DFT results

Formula  System  Theory  Remark  Electronic energy of reaction [eV]  Thermodynamic driving force as ΔG of reaction at 200 °C, each gas at 1 bar [eV]  Thermodynamic driving force as ΔG of reaction at 300 °C, each gas at 1 bar [eV]  Thermodynamic driving force as ΔG of reaction at 400 °C, each gas at 1 bar [eV]
reaction Nb(CH3O)5(g) + 2 SiCl4(g) → NbSi2(s) + 5 CO(g) + 7/2 H2(g) + 8 HCl(g)  -  optB88-vdW//rev-vdW-DF2  this method missed its lab check, putting depositions too far uphill  16.03  5.44  3.62  1.79
reaction MoCp(CO)2(NO)(g) + 2/3 CH3CH2OH(g) → Mo(s) + 5/6 CpH(g) + 1/6 CH2CHCCH(g) + 2/3 CH3CHO(g) + 3/2 CO2(g) + 2/3 HCN(g) + 1/6 N2(g)  -  optB88-vdW//rev-vdW-DF2  this method missed its lab check, putting depositions too far uphill  0.38  -1.35  -1.67  -2.00
reaction 1/2 [NiCl2]2(g) + 8 SiH2Cl2(g) → NiSi2(s) + 6 SiHCl3(g) + 5 H2(g)  -  rev-vdW-DF2  this method missed its lab check, putting depositions too far uphill  -4.12  -4.95  -5.08  -5.23
reaction 4 RuSi(s) + Si2H6(g) → 2 Ru2Si3(s) + 3 H2(g)  -  optB88-vdW//rev-vdW-DF2  not checked against measurements  -1.76  -2.69  -2.86  -3.04
reaction RuCp2(g) + AlH3(N(CH3)3)(g) → RuAl(s) + 2 CpH(g) + N(CH3)3(g) + 1/2 H2(g)  -  RPBE//rev-vdW-DF2  this method missed its lab check, putting depositions too far uphill  -1.47  -2.53  -2.77  -2.99
reaction Ir(EtCp)(cod)(g) + 30 H2O(g) → Ir(s) + 15 CO2(g) + 81/2 H2(g)  cod: 1,5-cyclooctadiene  r²SCAN+rVV10//rev-vdW-DF2  this method missed its lab check, putting depositions too far uphill  17.59  -2.40  -5.07  -7.84
reaction Ru(C6H6)(tmm)(g) + 4 CH3CH(CH3)OH(g) → Ru(s) + 4 CH3C(CH3)O(g) + 5 C2H4(g)  tmm: trimethylenemethane  rev-vdW-DF2  this method missed its lab check, putting depositions too far uphill  2.46  -1.64  -2.39  -3.14
the reaction Ti(CH3)2Cp2(g) + 2 SiH3N(CH3)2(g) → TiSi2(s) + 2 CH3NCH2(g) + 6 C2H4(g)  -  RPBE//rev-vdW-DF2  this method missed its lab check, putting depositions too far uphill  2.04  -1.72  -2.49  -3.26
the reaction 3/2 MoSi2(s) + MoO2Cl2(g) → 1/2 Mo5Si3(s) + SiO2(s) + 1/2 SiCl4(g)  -  RPBE//rev-vdW-DF2  this method missed its lab check, putting depositions too far uphill  -3.18  -2.50  -2.37  -2.25
the reaction 3 IrCl(CO)3(g) + 13/4 Si2H6(g) → Ir3Si5(s) + 3/2 SiCl2(g) + 9 CO(g) + 39/4 H2(g)  -  rev-vdW-DF2  this method missed its lab check, putting depositions too far uphill  -0.67  -9.37  -11.00  -12.62
the reaction MoH2Cp2(g) + 5 SiH2Cl2(g) → MoSi2(s) + 3 SiCl2(g) + 5 C2H2(g) + 4 H2(g) + 4 HCl(g)  -  RPBE//rev-vdW-DF2  this method missed its lab check, putting depositions too far uphill  15.04  7.26  5.81  4.34
reaction 13 Al(CH3CH(CH2)CH3)3(g) + 3 TiF4(g) → Ti3Al(s) + 12 Al(CH3CH(CH2)CH3)2F(g) + 15/2 CH3CH(CH3)CH3(g) + 15/2 CH3C(CH2)CH3(g)  -  optB88-vdW//rev-vdW-DF2  this method missed its lab check, putting depositions too far uphill  -0.46  -9.61  -11.45  -13.25